Computed values

An O atom (neighbours Ga at 1.89 Å (which has 4 O), Zn at 1.99 Å (4 O), In at 2.07 Å (5 O), Zn at 2.29 Å (5 O)) in non-crystalline In–Ga–Zn oxide with [In]:[Ga]:[Zn] = 1:1:2 (pristine, quenched model 1, 1 eV broadening, energies calibrated against the measured ZnO peak) was studied in LAK with a full core hole on r2SCAN geometries (remark: not checked against measurements; a learned potential made the glass), where its maximum cross-section σ_max of the 1st of 4 O K-edge absorption peaks equals 0.65 Mb, its X-ray absorption cross-section σ at the 2nd of 4 O K-edge peaks equals 0.88 Mb, its absolute height of the 3rd of 4 oxygen K-edge absorption peaks equals 1.07 Mb and its maximum cross-section of the 4th of 4 peaks in the O K-edge absorption spectrum equals 0.35 Mb.

Within ωB97X-D3(BJ) (ωB97X-V for some structures), the oxidative addition reaction Ru(C6H6) + H2O → RuH(C6H6)(OH) in the gas phase is found to have a ΔS‡(298 K, 1 bar) from separated reactants on the triplet surface of -119.0 J/(mol K) and a vibrational zero-point energy of the triplet transition state relative to that of the isolated reactants of -5.2 kJ/mol.

Within BEEF-vdW on rev-vdW-DF2 geometries, an ordered monolayer of the thiol C11H24OS (R-SH → RS* + ½ H2, R = 11-hydroxyundecyl) on bare Co(0001) surface (coverage 4.76 molecules nm⁻², 1 per surface cell) (remark: this kind of calculation missed its lab check; such changes were mostly too negative) is found to have a work-function modification Δϕ due to the coating of -2.37 eV.

P42/nmc tetragonal ZrO2 containing 3.12% lanthanum and 3.12% niobium on the metal sites (zero pressure, one Zr30LaNbO64 SQS) was studied in HSE06 (remark: not checked against measurements), where its short lattice constant of the pseudocubic cell equals 5.089 Å, its length of the middle pseudocubic axis equals 5.095 Å and its longest pseudocubic lattice parameter equals 5.229 Å.

Within ωB97X-D3(BJ), gaseous AlH(SiMe3)⁻ (singlet, anion of: hydrido(trimethylsilyl)aluminium) is found to have an Al Hirshfeld charge of -0.32 e, a partial charge (Hirshfeld) of the lone H on central Al of -0.25 e and a Hirshfeld charge on the trimethylsilyl ligand of -0.43 e.

Within r2SCAN+rVV10, C2H4 adsorbed on α-cristobalite SiO2(101) with 2.4 OSiMe3 and 2.4 OH per nm² (coverage 0.61 per nm², intact) (remark: one of several forms of this termination) is found to have a surface deformation energy of 0.03 eV, an energy cost of distorting the adsorbate from its free geometry to its adsorbed geometry of 0.00 eV, an adsorbate-surface interaction energy relative to the deformed fragments of -0.36 eV, a change in nonlocal dispersion energy on adsorption of -0.21 eV, a ΔZPE_ads of 0.04 eV and a highest harmonic wavenumber of the adsorbate of 3222 cm-1.

outdiffusion of oxygen at the TaSi2(10-12) surface with Si termination (1.0 O atoms/nm², from the most stable subsurface site within 2.15 Å of the surface to the most stable surface site) was studied in rev-vdW-DF2 (remark: not checked against measurements; a lower route may have been missed), where its energy barrier for the entire pathway, neglecting zero-point vibrational energy equals 0.79 eV, its ZPE correction to E_a equals -0.02 eV and its rate prefactor ν at 300 °C equals 6.1e+12 s⁻¹.

the O-transfer step from adsorbed CFO to the Ru(0001) surface, CFO* → CF* + O* was studied in r2SCAN+rVV10//rev-vdW-DF2 (remark: not checked against measurements), where its reaction energy at infinite separation of the adsorbed species equals -1.05 eV.